Relaxed structures from a DFT study of Si on P's site at the In core of the Lomer edge dislocation in InP (F-43m)

They can include metastable forms and reference structures, such as a clean host or a free molecule. Learned potentials proposed many of the starting structures, and made any amorphous part.

The defect in the dipole's cell (In280P279Si, charge +1), relaxed in r2SCAN:
560
Lattice="20.6708 -20.9767 -2.0937 20.6722 20.9767 2.0832 0 0 16.707" pbc="T T T"
In 20.704 -18.759 -0.004
P 22.858 -17.257 -0.006
P 18.728 -17.208 -0.005
In 21.266 -12.771 -0.006
In 25.403 -12.802 -0.008
In 17.215 -12.652 -0.003
In 13.135 -12.453 -0.003
P 23.351 -11.262 -0.007
P 27.555 -11.34 -0.007
P 19.284 -11.199 -0.005
P 11.023 -11.101 0
P 15.236 -11.105 0
In 8.941 -6.942 0.008
In 13.106 -6.942 0.007
In 17.2 -6.835 -0.002
In 21.21 -6.743 -0.005
In 25.361 -6.733 -0.007
In 29.585 -6.649 -0.008
In 33.805 -6.649 -0.009
P 11.023 -5.571 0.026
P 6.936 -5.44 0.015
P 15.11 -5.44 0.014
P 19.131 -5.228 -0.002
P 23.239 -5.222 -0.005
P 27.417 -5.172 -0.007
P 35.973 -5.172 -0.009
P 31.695 -5.057 -0.008
In 1.562 -0.76 0.003
In 5.706 -0.839 0.005
In 16.341 -0.84 0.002
In 20.485 -0.76 -0.002
In 24.691 -0.732 -0.006
In 38.699 -0.732 -0.01
In 28.97 -0.646 -0.007
In 34.42 -0.646 -0.009
In 9.654 -1.145 0.067
In 12.393 -1.145 0.067
P 20.227 -20.205 2.083
In 23.128 -15.779 2.079
In 19.007 -15.744 2.082
P 25.284 -14.311 2.081
P 21.112 -14.247 2.082
P 17.121 -14.083 2.084
In 19.302 -9.754 2.084
In 23.37 -9.761 2.082
In 27.55 -9.792 2.08
In 11.023 -9.701 2.088
In 15.229 -9.704 2.087
P 8.919 -8.338 2.094
P 13.127 -8.338 2.093
P 17.273 -8.253 2.086
P 25.452 -8.25 2.081
P 21.319 -8.22 2.083
P 29.623 -8.201 2.08
In 11.023 -4.127 2.095
In 7.054 -4 2.094
In 14.993 -4 2.093
In 18.908 -3.762 2.086
In 23.022 -3.736 2.083
In 27.265 -3.66 2.081
In 36.124 -3.66 2.079
In 31.695 -3.508 2.08
P 9.079 -2.578 2.093
P 12.968 -2.579 2.093
P 5.244 -2.274 2.092
P 16.802 -2.274 2.089
P 20.887 -2.217 2.084
P 25.05 -2.203 2.082
P 38.339 -2.203 2.078
P 29.366 -2.113 2.081
P 34.023 -2.113 2.079
In 8.565 2.033 2.101
In 13.482 2.033 2.098
In 4.22 2.197 2.092
In 17.828 2.197 2.087
In 22.014 2.217 2.084
In 26.105 2.251 2.082
In 37.285 2.252 2.078
In 29.919 2.759 2.08
In 33.471 2.759 2.08
Si 11.023 3.183 2.086
P 6.465 3.594 2.088
P 15.582 3.594 2.086
P 19.86 3.719 2.083
P 23.99 3.768 2.082
P 27.812 4.072 2.081
P 35.578 4.072 2.079
P 31.695 4.473 2.08
In 8.943 8.011 2.088
In 13.104 8.01 2.087
In 17.316 8.174 2.083
In 21.453 8.205 2.083
In 25.503 8.325 2.082
In 29.584 8.524 2.082
P 11.024 9.61 2.086
P 15.164 9.636 2.085
P 19.368 9.714 2.083
P 23.434 9.778 2.081
P 27.482 9.871 2.085
In 25.518 14.142 2.084
In 17.358 14.244 2.084
In 21.508 14.234 2.084
P 23.587 15.748 2.086
P 19.479 15.755 2.084
In 11.023 4.803 4.146
In 20.707 -18.759 4.169
P 22.863 -17.254 4.17
P 18.731 -17.208 4.171
In 21.267 -12.771 4.17
In 25.403 -12.802 4.168
In 17.216 -12.652 4.172
In 13.135 -12.454 4.173
P 23.351 -11.262 4.171
P 27.55 -11.333 4.174
P 19.285 -11.2 4.172
P 11.023 -11.105 4.174
P 15.237 -11.107 4.173
In 8.946 -6.921 4.174
In 13.101 -6.921 4.173
In 17.196 -6.828 4.172
In 21.21 -6.742 4.171
In 25.361 -6.732 4.17
In 29.585 -6.648 4.168
In 33.805 -6.648 4.167
P 11.023 -5.547 4.172
P 6.934 -5.432 4.173
P 15.112 -5.432 4.171
P 19.133 -5.228 4.171
P 23.24 -5.221 4.171
P 27.417 -5.171 4.169
P 35.972 -5.171 4.168
P 31.695 -5.056 4.168
In 9.65 -1.196 4.174
In 12.397 -1.196 4.174
In 1.565 -0.76 4.176
In 5.717 -0.834 4.183
In 16.329 -0.834 4.18
In 20.482 -0.76 4.171
In 24.69 -0.732 4.17
In 38.7 -0.732 4.166
In 28.97 -0.646 4.169
In 34.42 -0.646 4.167
P 7.908 0.614 4.168
P 14.138 0.614 4.166
P 3.745 0.742 4.174
P 18.301 0.742 4.17
P 22.49 0.772 4.171
P 26.703 0.831 4.17
P 36.687 0.832 4.167
P 30.579 1.379 4.169
P 32.811 1.379 4.168
In 6.665 5.111 4.161
In 15.382 5.111 4.159
In 19.591 5.198 4.169
In 23.711 5.232 4.17
In 27.696 5.505 4.169
In 35.694 5.505 4.168
In 31.695 5.824 4.169
P 8.919 6.463 4.187
P 13.128 6.462 4.186
P 17.435 6.666 4.171
P 21.607 6.73 4.171
P 25.597 6.893 4.17
P 29.589 7.133 4.169
P 33.801 7.133 4.168
In 11.024 11.171 4.172
In 15.169 11.185 4.172
In 19.348 11.216 4.172
In 23.416 11.223 4.17
In 27.49 11.273 4.173
P 17.266 12.726 4.173
P 25.445 12.724 4.172
P 13.095 12.775 4.173
P 21.4 12.757 4.171
In 19.697 17.241 4.172
In 23.81 17.215 4.173
P 21.831 18.76 4.172
In 8.516 2.024 6.237
In 13.531 2.024 6.235
P 20.23 -20.203 6.259
In 23.129 -15.777 6.256
In 19.009 -15.744 6.259
P 25.288 -14.311 6.259
P 21.113 -14.246 6.259
P 17.122 -14.084 6.261
In 19.302 -9.755 6.26
In 23.37 -9.76 6.258
In 27.549 -9.787 6.259
In 11.023 -9.701 6.259
In 15.228 -9.704 6.258
P 8.919 -8.338 6.253
P 13.127 -8.338 6.252
P 17.273 -8.253 6.258
P 21.318 -8.219 6.259
P 25.451 -8.248 6.26
P 29.623 -8.198 6.258
In 11.024 -4.131 6.25
In 7.053 -4.007 6.254
In 14.994 -4.007 6.253
In 18.913 -3.767 6.259
In 23.022 -3.735 6.258
In 27.265 -3.659 6.257
In 36.124 -3.659 6.255
In 31.695 -3.507 6.256
P 9.076 -2.584 6.251
P 12.971 -2.585 6.251
P 5.241 -2.282 6.262
P 16.805 -2.282 6.259
P 20.887 -2.216 6.258
P 25.05 -2.203 6.258
P 38.339 -2.202 6.255
P 29.366 -2.112 6.257
P 34.024 -2.112 6.256
In 4.218 2.192 6.256
In 17.829 2.192 6.252
In 22.011 2.218 6.257
In 26.104 2.251 6.258
In 37.287 2.252 6.255
In 29.918 2.759 6.257
In 33.472 2.759 6.256
P 11.023 3.222 6.279
P 6.465 3.618 6.258
P 15.582 3.618 6.256
P 19.855 3.722 6.259
P 23.987 3.768 6.259
P 27.811 4.072 6.258
P 35.579 4.072 6.256
P 31.695 4.472 6.257
In 8.938 8.027 6.257
In 13.109 8.027 6.256
In 17.315 8.175 6.258
In 21.452 8.205 6.258
In 25.502 8.324 6.258
In 29.583 8.523 6.257
P 11.024 9.616 6.264
P 15.168 9.643 6.265
P 19.367 9.714 6.261
P 23.433 9.777 6.259
P 27.481 9.87 6.258
In 25.523 14.149 6.258
In 17.358 14.244 6.26
In 21.509 14.235 6.259
P 23.586 15.748 6.258
P 19.478 15.756 6.26
In 20.708 -18.758 8.346
P 22.865 -17.252 8.347
P 18.733 -17.208 8.348
In 21.268 -12.771 8.348
In 25.404 -12.8 8.347
In 17.216 -12.652 8.348
In 13.135 -12.453 8.349
P 23.352 -11.262 8.347
P 27.556 -11.339 8.346
P 19.285 -11.2 8.349
P 11.023 -11.101 8.348
P 15.237 -11.105 8.346
In 8.941 -6.944 8.341
In 13.105 -6.944 8.34
In 17.201 -6.838 8.347
In 21.211 -6.744 8.348
In 25.359 -6.73 8.347
In 29.585 -6.645 8.346
In 33.805 -6.646 8.345
P 11.023 -5.572 8.321
P 6.936 -5.443 8.335
P 15.111 -5.443 8.334
P 19.132 -5.231 8.347
P 23.238 -5.22 8.347
P 27.416 -5.17 8.346
P 35.973 -5.17 8.344
P 31.695 -5.054 8.345
In 9.657 -1.164 8.28
In 12.39 -1.165 8.28
In 1.563 -0.761 8.349
In 5.708 -0.84 8.338
In 16.339 -0.84 8.335
In 20.483 -0.761 8.344
In 24.689 -0.732 8.346
In 38.701 -0.732 8.343
In 28.969 -0.645 8.346
In 34.421 -0.645 8.345
P 7.917 0.63 8.338
P 14.13 0.63 8.337
P 3.749 0.747 8.349
P 18.297 0.747 8.345
P 22.487 0.774 8.347
P 26.701 0.831 8.347
P 36.689 0.832 8.344
P 30.578 1.379 8.346
P 32.812 1.379 8.345
In 11.024 4.824 8.336
In 6.666 5.111 8.346
In 15.381 5.11 8.344
In 19.589 5.2 8.345
In 23.71 5.233 8.347
In 27.695 5.505 8.346
In 35.695 5.505 8.345
In 31.695 5.824 8.345
P 8.923 6.457 8.349
P 13.124 6.457 8.348
P 21.605 6.73 8.348
P 25.596 6.893 8.346
P 29.589 7.133 8.346
P 33.801 7.133 8.345
In 11.024 11.177 8.348
In 19.349 11.217 8.348
In 23.416 11.222 8.347
In 27.49 11.273 8.343
P 25.445 12.724 8.344
P 21.4 12.757 8.348
In 19.697 17.242 8.347
In 23.805 17.21 8.347
P 21.831 18.76 8.346
P 17.43 6.665 8.35
In 15.17 11.189 8.351
P 17.268 12.728 8.351
P 13.096 12.778 8.351
P 9.117 -2.64 10.337
P 12.93 -2.641 10.337
P 20.228 -20.2 10.437
In 23.131 -15.778 10.437
In 19.008 -15.743 10.437
P 25.289 -14.311 10.436
P 21.115 -14.247 10.436
P 17.121 -14.082 10.437
In 19.302 -9.755 10.438
In 23.371 -9.761 10.436
In 27.549 -9.787 10.433
In 11.023 -9.707 10.438
In 15.231 -9.71 10.435
P 8.918 -8.343 10.431
P 13.129 -8.343 10.43
P 17.272 -8.253 10.439
P 21.318 -8.22 10.436
P 25.451 -8.248 10.434
P 29.623 -8.198 10.433
In 11.023 -4.248 10.44
In 7.027 -4.043 10.422
In 15.021 -4.044 10.421
In 18.911 -3.77 10.434
In 23.02 -3.737 10.436
In 27.264 -3.659 10.435
In 36.126 -3.659 10.433
In 31.695 -3.507 10.434
P 5.256 -2.278 10.434
P 16.79 -2.278 10.431
P 20.881 -2.216 10.434
P 25.046 -2.203 10.435
P 38.343 -2.202 10.432
P 29.365 -2.112 10.435
P 34.025 -2.112 10.433
In 8.535 2.03 10.4
In 13.511 2.03 10.398
In 4.222 2.199 10.427
In 17.825 2.199 10.424
In 22.01 2.218 10.434
In 26.103 2.252 10.435
In 37.287 2.252 10.432
In 29.918 2.759 10.434
In 33.472 2.76 10.434
P 11.023 3.229 10.431
P 6.479 3.613 10.444
P 15.568 3.613 10.442
P 19.852 3.725 10.436
P 23.985 3.769 10.436
P 27.81 4.072 10.435
P 35.579 4.072 10.433
P 31.695 4.473 10.434
In 8.947 8.021 10.438
In 13.1 8.021 10.437
In 17.314 8.176 10.437
In 21.451 8.205 10.437
In 25.502 8.325 10.434
In 29.584 8.523 10.433
P 11.024 9.617 10.438
P 15.162 9.637 10.438
P 19.366 9.714 10.437
P 23.433 9.777 10.436
P 27.481 9.871 10.431
In 25.518 14.139 10.433
In 17.36 14.247 10.438
In 21.508 14.233 10.437
P 23.587 15.746 10.435
P 19.481 15.757 10.436
In 20.708 -18.758 12.528
P 22.866 -17.253 12.526
P 18.732 -17.207 12.525
In 21.267 -12.772 12.525
In 25.403 -12.801 12.527
In 17.215 -12.652 12.526
In 13.135 -12.454 12.527
P 23.351 -11.262 12.524
P 27.551 -11.334 12.519
P 19.284 -11.201 12.526
P 11.023 -11.102 12.528
P 15.236 -11.104 12.526
In 8.922 -6.965 12.528
In 13.124 -6.965 12.527
In 17.198 -6.833 12.526
In 21.21 -6.744 12.524
In 25.36 -6.733 12.524
In 29.584 -6.648 12.523
In 33.805 -6.648 12.522
P 11.023 -5.611 12.528
P 6.942 -5.431 12.529
P 15.104 -5.431 12.528
P 19.13 -5.229 12.524
P 23.238 -5.221 12.524
P 27.416 -5.171 12.523
P 35.973 -5.171 12.521
P 31.695 -5.056 12.522
In 9.083 -1.528 12.53
In 12.965 -1.528 12.529
In 1.551 -0.767 12.531
In 5.639 -0.836 12.529
In 16.408 -0.836 12.526
In 20.496 -0.767 12.526
In 24.69 -0.732 12.524
In 38.699 -0.732 12.521
In 28.969 -0.645 12.523
In 34.42 -0.645 12.522
P 7.943 0.656 12.53
P 14.105 0.656 12.528
P 3.727 0.774 12.531
P 18.32 0.773 12.527
P 22.49 0.777 12.525
P 26.702 0.832 12.524
P 36.688 0.833 12.521
P 30.579 1.379 12.522
P 32.811 1.379 12.522
In 11.024 4.823 12.526
In 6.669 5.115 12.533
In 15.379 5.114 12.531
In 19.588 5.199 12.526
In 23.71 5.234 12.525
In 27.696 5.505 12.523
In 35.694 5.506 12.521
In 31.695 5.825 12.522
P 8.925 6.458 12.528
P 13.122 6.458 12.527
P 17.429 6.666 12.526
P 21.604 6.729 12.525
P 25.597 6.895 12.523
P 29.589 7.134 12.522
P 33.801 7.135 12.521
In 11.024 11.178 12.528
In 15.17 11.189 12.525
In 19.348 11.216 12.526
In 23.417 11.222 12.525
In 27.487 11.267 12.52
P 17.268 12.728 12.524
P 25.447 12.724 12.524
P 13.096 12.778 12.526
P 21.4 12.756 12.524
In 19.699 17.24 12.525
In 23.807 17.206 12.521
P 21.837 18.761 12.522
P 20.227 -20.204 14.614
In 23.128 -15.777 14.617
In 19.007 -15.743 14.614
P 25.287 -14.314 14.611
P 21.112 -14.247 14.613
P 17.12 -14.082 14.615
In 19.302 -9.754 14.613
In 23.37 -9.76 14.612
In 27.55 -9.792 14.613
In 11.023 -9.706 14.617
In 15.231 -9.709 14.618
P 8.918 -8.341 14.625
P 13.129 -8.341 14.624
P 17.271 -8.252 14.614
P 25.452 -8.25 14.612
P 21.317 -8.219 14.613
P 29.623 -8.201 14.611
In 11.023 -4.246 14.614
In 7.027 -4.04 14.634
In 15.019 -4.04 14.633
In 18.914 -3.773 14.615
In 23.021 -3.738 14.613
In 27.265 -3.66 14.612
In 36.125 -3.661 14.61
In 31.695 -3.508 14.611
P 5.251 -2.282 14.62
P 16.796 -2.282 14.617
P 20.883 -2.217 14.616
P 25.048 -2.203 14.612
P 38.341 -2.203 14.609
P 29.365 -2.113 14.611
P 34.024 -2.113 14.61
In 4.224 2.199 14.636
In 17.823 2.199 14.632
In 22.01 2.219 14.616
In 26.103 2.252 14.613
In 37.287 2.253 14.609
In 29.918 2.76 14.611
In 33.472 2.76 14.611
P 11.023 3.235 14.604
P 6.481 3.611 14.617
P 15.566 3.611 14.615
P 19.852 3.724 14.615
P 23.986 3.769 14.613
P 27.811 4.073 14.611
P 35.579 4.073 14.61
P 31.695 4.473 14.61
In 8.94 8.028 14.621
In 13.108 8.028 14.62
In 17.315 8.175 14.617
In 21.452 8.205 14.614
In 25.504 8.325 14.612
In 29.583 8.523 14.611
P 11.024 9.617 14.614
P 15.168 9.643 14.61
P 19.368 9.714 14.614
P 23.434 9.776 14.612
P 27.482 9.873 14.612
In 25.521 14.144 14.612
In 17.359 14.244 14.615
In 21.508 14.232 14.612
P 23.588 15.748 14.611
P 19.481 15.755 14.613
P 9.118 -2.639 14.722
P 12.928 -2.639 14.722
In 8.541 2.027 14.667
In 13.506 2.027 14.665
P 7.891 0.625 16.721
P 14.155 0.625 16.719
P 3.744 0.744 16.71
P 18.303 0.744 16.706
P 22.491 0.773 16.701
P 26.703 0.831 16.7
P 36.687 0.832 16.697
P 30.578 1.379 16.699
P 32.811 1.379 16.698
In 11.024 4.815 16.746
In 6.67 5.107 16.72
In 15.378 5.107 16.718
In 19.591 5.199 16.707
In 23.712 5.233 16.702
In 27.697 5.505 16.7
In 35.694 5.505 16.699
In 31.695 5.825 16.699
P 8.919 6.465 16.692
P 13.129 6.466 16.691
P 17.431 6.662 16.702
P 21.607 6.73 16.702
P 25.598 6.895 16.7
P 29.59 7.134 16.7
P 33.801 7.135 16.699
In 11.024 11.172 16.707
In 15.169 11.184 16.704
In 19.349 11.216 16.702
In 23.417 11.223 16.7
In 27.487 11.267 16.703
P 17.267 12.726 16.703
P 25.447 12.725 16.7
P 13.095 12.775 16.704
P 21.401 12.758 16.702
In 19.697 17.239 16.703
In 23.804 17.204 16.702
P 21.835 18.76 16.704
